Formula & Functional & Minimum Os distance at the step's foot [Å] & Bader charge at the foot of the step [e] & Size of the Hirshfeld local spin moment at the step foot [μB] \\
\hline
a single Co adatom at an A step (with a square microfacet) of Os(0001) & r²SCAN+rVV10 & 2.48 & 0.31 & 2.12 \\